At the mBEEF level, a Co-on-Cu substitution in orthorhombic CuC2N3 (Cmcm) (1 in 8) shows a net spin moment of the cell of 2 μB and a largest spin moment on one atom of 1.918 μB.

According to N12, a Zn-on-Au substitution (4-fold site) in tetragonal FrAuCl3 (I4/mmm) (1 in 8) (remark: doubtful: the moment doesn't fit the electron count, so bands are partly filled on this k-mesh) has a net spin moment of the cell of 0.501 μB and a largest spin moment on one atom of 0.093 μB.

At the r2SCAN+rVV10 level, Cr substituting for V in MgV2P2O10 (C2/m) (1 in 6) shows a net spin moment of the cell of 7 μB and a largest spin moment on one atom of 1.656 μB.

According to GGA-PBEsol, a neutral vanadium-on-Li antisite defect in trigonal Li2BaMnV2O8 (P-3) (42-atom cell) has a net spin moment of the cell of 19 μB and a largest spin moment on one atom of 4.018 μB.